Calculated properties

DFT (r2SCAN) predicts that W<sub>2</sub>C (P-31m, No. 162) has a N(E) within ~0.2 eV of E<sub>F</sub> of 0.550 states/eV per atom.
PBE+D3(BJ) gives HfZrNbS6 (P3m1) (+2.4% biaxial strain in the (0001) plane) a N(E) within ~0.2 eV of E<sub>F</sub> of 0.323 states/eV per atom, an E<sub>strain</sub> of 11.71 meV atom⁻¹ and a mean biaxial stress (tension positive) of 3.782 GPa.
LAK gives Zn4SnSeTe4 (P4mm) (remark: doubtful) a N(E) within ~0.2 eV of E<sub>F</sub> of 0.372 states/eV per atom.
PBE+D3(BJ) predicts that Bi<sub>3</sub>Se<sub>4</sub> (R-3m, No. 166) (+1.6% uniaxial strain along [1-100], other dimensions held) has a N(E) within ~0.2 eV of E<sub>F</sub> of 0.379 states/eV per atom and a uniaxial tensile stress (negative in compression) of 0.993 GPa.
DFT-PBEsol gives Ga2Sb3N4As (Imm2) (on the lattice of Ga2Al3N4As) (remark: doubtful) a N(E) within ~0.2 eV of E<sub>F</sub> of 0.306 states/eV per atom.
DFT-PBE predicts that NiAl<sub>2</sub> (P2<sub>1</sub>/m, No. 11) (+1.12% shear strain between [100] and [010]) has a N(E) within ~0.2 eV of E<sub>F</sub> of 0.461 states/eV per atom, an E<sub>strain</sub> of 0.072 meV atom⁻¹ and a shear stress of 0.222 GPa.
DFT (LDA) predicts that ordered Zr<sub>0.5</sub>Ti<sub>0.5</sub>Se<sub>2</sub> (R-3m, No. 166) has a N(E) within ~0.2 eV of E<sub>F</sub> of 0.543 states/eV per atom.
PW91 gives WGa3 (I4/mmm) a N(E) within ~0.2 eV of E<sub>F</sub> of 0.746 states/eV per atom and a mean Fermi speed of 3.434 10⁵ m/s.
DFT-PBEsol predicts that TaN (P-62m, No. 189) (+1.5% biaxial strain in the (0001) plane) has a N(E) within ~0.2 eV of E<sub>F</sub> of 0.100 states/eV per atom, an E<sub>strain</sub> of 10.39 meV atom⁻¹ and a mean biaxial stress (tension positive) of 10.09 GPa.
DFT-PBEsol predicts that MnFe2Co (Pmmm) (-2.25% uniaxial strain along [100], other dimensions held) has a N(E) within ~0.2 eV of E<sub>F</sub> of 0.928 states/eV per atom, a mean Fermi speed of 2.595 10⁵ m/s, a near-E<sub>F</sub> spin polarization of 54.47 %, a maximum local spin moment of 2.474 μ_B, an E<sub>strain</sub> of 5.616 meV atom⁻¹ and a uniaxial tensile stress (negative in compression) of -7.698 GPa.
DFT (LDA) gives Sr<sub>2</sub>ZrRuO<sub>6</sub> (I4/m, No. 87) (+4.5% biaxial strain in the (001) plane) a N(E) within ~0.2 eV of E<sub>F</sub> of 0.340 states/eV per atom, a near-E<sub>F</sub> spin polarization of -55.72 % and a maximum local spin moment of 1.297 μ_B.
DFT-PBEsol predicts that VAuZn<sub>2</sub> (P4/mmm, No. 123) has a N(E) within ~0.2 eV of E<sub>F</sub> of 0.602 states/eV per atom and a mean Fermi speed of 3.925 10⁵ m/s.